Computed values

At the LAK on r2SCAN geometries level, an O atom (bonded to 2 In and 2 Zn; 1.93 Å from the defect) at an O vacancy (charge +2; the missing O was bonded to 3 In and 1 Zn; nearest metals In at 2.0 Å, Zn at 2.3 Å, In at 2.4 Å, In at 2.7 Å and In at 3.5 Å) in a-In-Zn-O (cation ratio In:Zn = 1:3) (remark: such values missed their lab check; a learned potential made the glass; includes a lasting rearrangement of the glass) shows a quadrupole coupling C_Q of ¹⁷O of -1.98 MHz.
According to r²SCAN, an O atom (bonded to 1 Ga and 2 Zn; 2.62 Å from the defect) at an O vacancy with one H 3.8 Å away (charge -1; as H on metal; the missing O was bonded to 2 Ga and 1 Zn; the metals nearest to the vacant site are Zn at 1.7 Å, Ga at 1.8 Å, Zn at 2.1 Å, Zn at 2.4 Å and Zn at 2.8 Å) in amorphous Ga-Zn oxide (Ga:Zn = 1:2) (remark: not checked against measurements; a learned potential made the glass; metals trap two of the electrons, and in HSE06 such forms are almost never as stable as charge +1; without the cell's charged background, about 0.2 eV higher per unit of positive charge; with the core hole its sign may differ) has an initial-state O 1s binding-energy shift (relative to its element's mean in the defect-free film) of -0.34 eV and an initial-state O 1s binding-energy shift (relative to the same atom without the defect) of -0.16 eV.
According to r2SCAN+rVV10, the (0001) surface of AlN, three quarters of its topmost aluminum atoms capped by OH and the remainder by H2O, following adsorption of 4.0 HCl per square nanometer (A = 1.00 nm² per surface cell) (remark: a rebuilt layer, which a real surface needn't reach; the polar slab has an unscreened field; the starting surface has a lower form) has a mean Bader charge before the modification (lifted surface Al bonded to 1 Cl of the added atoms) of 2.52 e and a mean Bader charge after the modification (lifted surface Al bonded to 1 Cl of the added atoms) of 2.56 e.
According to PBEsol ΔSCF on HSE06 geometries, a Si atom (bonded to 3 Si at 2.34 to 2.40 Å; 3.5 Å from the defect's centre; 7.6 Å into the Si from the interface) at a Si vacancy (charge -1; spin moment 1 μB; 7.7 Å into the Si from the interface) in a stack of SiO2/Si(001) stack compressed biaxially by 1.5% (remark: atoms' shifts narrowly missed their lab check; one small model of the interface; the mean of any spin-split line; the frozen core made Si's shifts 12% too large in test molecules; not converged with the cell's size) has a core-level Si 2p binding-energy shift (relative to the same atom without the defect) of -0.65 eV.
According to r2SCAN+rVV10//rev-vdW-DF2, the reaction Rh(MeCp)(chd)* + O* → Rh(cyclo[C(CH2)CHCHCHCH])(chd)* + OH* on Rh(211) precovered with 7.9 O per nm² (1.78 nm² cell, chd: 1,3-cyclohexadiene) (remark: the same calculation in rev-vdW-DF2 missed its lab check on clean surfaces' barriers; the layer rearranges into a higher form than its reference, and a lower one may exist; an adsorbate's ring lies on the surface, and has nearly left its metal; the slab's lower magnetic state isn't used) has an activation barrier from the separately adsorbed reactants of 0.79 eV.
At the PBEsol ΔSCF on r2SCAN+rVV10 geometries level, a C atom (in C5H7O2, which has no bond to the surface; bonded to O and 2 C; one of 2 alike) of reacted acetylacetone (enol) (split into C5H7O2 (with no bond to the surface) and H (on N)) on NH2/H-terminated GaN(10-10) (one NH2 on each top-layer Ga, one H on each top-layer N) (surface concentration Γ = 1.01 nm⁻²) (remark: not checked against measurements; other products may be lower) shows a core-level C 1s binding-energy shift (relative to C bonded to O and 2 C in gaseous Hacac, C-O 1.25 Å, C-C 1.43 to 1.50 Å) of -2.11 eV.
At the HSE06 level, Mn_Ge in Ge (at the measured lattice, charge -2, spin 5/2, about Td symmetry, nucleus: Ge with 4 Ge at 2.44 to 2.45 Å, 6.19 Å from the atom with the most spin, mean of 12 alike) (remark: the isotropic part lacks core polarization) shows an isotropic ⁷³Ge hyperfine coupling a of -1.40 MHz and an axial ⁷³Ge hyperfine coupling b (A∥ = a + 2b) of -0.08 MHz.
At the DD-RSH-CAM level, Ti_i in α-quartz GeO2 (remark: a lower state may be missing; less sure for a partly filled d or f shell; the host's gap may be too wide; this method missed its lab check) shows a transition level below conduction band (+1/0) of 1.25 eV.
At the DD-r2SCAN level, Tc on Ga's site in zinc-blende GaAs [F-43m] (in its lowest form at each charge) shows an isotropic principal value of the elastic dipole (positive if it expands the crystal) (charge +1, Fermi level at the valence band top) of 0.5 eV.
At the PBEsol level, the band of the symmetric C-H stretch of CH3 bonded to C (2 modes per cell) at the reacting site after the step Ru(dmbd)(CO)3 → Ru(dmbd)(CO)2* + CO* (dmbd = 2,3-dimethylbutadiene) on clean Mo(110) surface (A_cell = 1.1 nm²) (remark: the product may have lower forms) shows a mean length of the stretching bonds of 1.106 Å.
According to harmonic transition-state theory on optB88-vdW//rev-vdW-DF2, MoCl5* + SiH3* → MoCl4* + SiH3Cl* on the Mo/Si-terminated tetragonal MoSi2(110) surface (remark: the same calculation in rev-vdW-DF2 missed its lab check on barriers) has a log10 of the forward rate constant in s⁻¹ (200 °C, per site at unit coverages) of 6.3, a log10 of the forward rate constant in s⁻¹ (300 °C, per site at unit coverages) of 7.4, a log10 of the forward rate constant in s⁻¹ (400 °C, per site at unit coverages) of 8.2 and a log10 of the backward rate constant in s⁻¹ (300 °C, per site at unit coverages) of 3.6.
According to PBEsol, the perovskite modification of LaLuO3 ((110) epitaxial film at a biaxial misfit strain of 0%, P-1 phase, pseudocubic axes chosen so that a ≤ b) (remark: the same calculation in PBEsol on the r2SCAN+rVV10 structure missed its lab check) has an optical permittivity along a of 4.72, an optical permittivity along b of 4.50 and an optical permittivity along c of 4.72.
At the PBEsol level, the band of the Si-O stretch of O bonded to Ga and Si (one mode per cell) at the reacting site after the step O-SiMe3* + GaMe3 → O-GaMe2* + SiMe4 (earlier: SiMe3(NMe2) binds at O-H and loses NMe2 as HNMe2) on α-cristobalite SiO2(101) with 4.9 single silanols per nm² (1.6 nm² cell) (remark: such values missed their lab check in r2SCAN+rVV10; the product may have lower forms) shows a harmonic wavenumber of 986 cm-1.
At the HSE06 on r2SCAN geometries level, a Ga atom (bonded to 4 O; to 5 O without the defect; 3.40 Å from the defect) at an O vacancy (charge +2; the missing O was bonded to 1 In and 2 Ga; nearest metals In at 1.9 Å, Ga at 2.0 Å, Ga at 2.6 Å, Ga at 2.7 Å and In at 3.3 Å) in a-In-Ga-O (cation ratio In:Ga = 1:5) (remark: such values missed their lab check; a learned potential made the glass; includes a lasting rearrangement of the glass) shows a quadrupole coupling C_Q of ⁷¹Ga of -19.7 MHz.
At the HSE06//r2SCAN+rVV10 level, the removal of one surface atom as AlF3(g) on hydroxylated α-Al2O3(1-102), with 4.1 terminal OH and 4.1 bridging OH per nm², after replacing 5.8 OH per nm² by F (A = 1.22 nm² per surface cell) (remark: not checked against measurements; a rebuilt layer, which a real surface needn't reach; an upper bound; the starting surface has a lower form) shows a removal energy (at the easiest site found, with any ligands taken from the surface) of 4.83 eV.
At the r²SCAN level, vacancy-assisted Cu migration in trigonal intermetallic Ni2Al3 [No. 164] (on the Ni sublattice, in a pair with one Ni vacancy) shows a Bader charge of Cu (at the transition state) of -2.17 e, a magnetic moment of Cu (at the transition state) of 0 μB, a relaxation volume (at the transition state) of 7.0 Å³, a shortest Cu-Al distance (at the transition state) of 2.40 Å and a shortest Cu-Ni distance (at the transition state) of 2.67 Å.
At the r²SCAN level, a Ga atom (bonded to 5 O; to 4 O without the defect; 2.27 Å from the defect) at interstitial H (charge -1; as a hydroxyl; nearest metals Ga at 2.3 Å, Zn at 2.4 Å, Ga at 2.6 Å, Ga at 3.1 Å and Zn at 3.2 Å) in a-Ga-Zn-O (cation ratio Ga:Zn = 5:1) (remark: such values missed their lab check; a learned potential made the glass; metals trap two of the electrons) shows a quadrupole coupling C_Q of ⁷¹Ga of 8.9 MHz and a field-gradient asymmetry η of 0.30.
According to r2SCAN+rVV10, a neutral Te atom on As's site in bare InAs(110) surface (lateral cell area of 1.57 nm²) has a Bader charge of the Te atom (in the top atomic layer) of -0.62 e, a Bader charge of the Te atom (in the second atomic layer) of -0.66 e, a Bader charge of the Te atom (in the third atomic layer) of -0.68 e, a Bader charge of the Te atom (in the fourth atomic layer) of -0.67 e and a Bader charge of the Te atom (in the sixth atomic layer) of -0.67 e.
At the PBEsol level, the band of the Si-B stretch of BH3 bonded to Si (one mode per cell) at the reacting site after the step B2H6(g) → BH3* + BH3(g) (at an adatom and the nearest rest atom (bare Si and bare Si)) on clean Si(111)-2×2 with adatoms (1.5 nm² cell) (remark: the product may have lower forms) shows a mean length of the stretching bonds of 2.002 Å.
At the PBEsol ΔSCF on r2SCAN+rVV10 geometries level, a surface Hf atom (bonded to 6 O, and to O of the adsorbate; 1.6 Å below the adsorbate-free surface's top heavy atom) beside reacted W(CO)6 (turned into C6H2NO6W (with NH2 from the slab, on Hf)) on aminated m-HfO2(001) with 3.8 bridging NH2/nm² and 3.8 bridging OH/nm² (surface concentration Γ = 0.95 nm⁻²) (remark: its lab check passed, but had no case like this; the surface is metastable, as it has a lower form; its calibration, in a metal, may not carry over; other products may be lower; less sure for a transition metal in a compound) shows a core-level Hf 4f7/2 binding energy (from the vacuum level of the adsorbate-free surface, calibrated to one measured line) of 20.43 eV.
According to TASK on r2SCAN geometries, BAs (F-43m) at 3.12% S occupancy of the As site (1.1×10²¹ S atoms per cm³) (periodic neutral impurities, r2SCAN lattice of the undoped host, spin-orbit coupling neglected) (remark: not checked against measurements) has a shift on doping of the lowest level into which the conduction band edge splits of -0.144 eV, a spectral weight of the lowest level into which the conduction band edge splits of 71 %, a shift on doping of the second-lowest level into which the conduction band edge splits of -0.067 eV and a spectral weight of the second-lowest level into which the conduction band edge splits of 25 %.
According to rev-vdW-DF2, Cl* on Si-terminated NiSi2(111) with CO* preadsorbed at a coverage of 7.8 nm⁻² (lateral cell area: 1.15 nm²) (remark: the layer rearranges into a lower form than its reference; an adsorbed state may be short-lived; the layer has a lower arrangement that the search missed; the layer is metastable) has a net Bader charge on the adsorbate of -0.72 e, a work function change on adsorption of 0.03 eV and a highest harmonic wavenumber of the adsorbate of 296 cm-1.
According to RPBE on r2SCAN geometries, vacancy-assisted Zr migration in cubic hafnium carbide (HfC) [No. 225] (on the Hf sublattice, in a pair with one Hf vacancy) (remark: not checked against measurements; a lower path may be missing; activation energies built on it missed their lab check) has a migration barrier (in all three dimensions) of 4.72 eV and a top of the highest hop in which the guest moves (above the lowest guest-vacancy pair) of 4.42 eV.
According to rev-vdW-DF2, 6-layer AbACaCAbABcBAbABcB WSe2 (stacking order: bottom → top, anions: uppercase) (remark: not checked against measurements) has a mean electrostatic potential at layer 2's atoms minus layer 1's (from the bottom) of 61.0 mV, a mean electrostatic potential at layer 3's atoms minus layer 2's (from the bottom) of -52.1 mV, a mean electrostatic potential at layer 4's atoms minus layer 3's (from the bottom) of -51.5 mV, a mean electrostatic potential at layer 5's atoms minus layer 4's (from the bottom) of 50.2 mV and a mean electrostatic potential at layer 6's atoms minus layer 5's (from the bottom) of -60.9 mV.